Calculated properties

the gas-phase protolysis Rh(C2H4)2(acac) + HI → Rh(C2H4)2I + Hacac (Hacac: acetylacetone (enol), acac: acetylacetonate) was studied in r2SCAN-D4//ωB97X-D3(BJ) (remark: the same calculation in ωB97M-V missed its lab check on transition metals' reaction enthalpies), where its reaction enthalpy at 298 K equals 36.3 kJ/mol.
the reaction Ta(CH3)3Cl2(g) + Si2H6(g) → Ta(SiH3)(CH3)2Cl2(g) + SiH3CH3(g) was studied in CCSD(T)//ωB97X-D3(BJ) (remark: not checked against measurements), where its reaction enthalpy at 298 K equals -0.6 kJ/mol.
the gas-phase ligand exchange In(CH3)3 + Si(CH3)3(N(CH3)2) → In(N(CH3)2)(CH3)2 + Si(CH3)4 was studied in r2SCAN-D4//ωB97X-D3(BJ) (remark: not checked against measurements), where its reaction enthalpy at 298 K equals 5.7 kJ/mol.